DFT results

When the (001) surface of GeSi5 [P2/c] (16.4 Å film, hydrogen-capped) is calculated with DFT-LDA (remark: doubtful: the cell's symmetry or starting geometry may have kept it from a lower structure), the ionisation energy is 4.89 eV.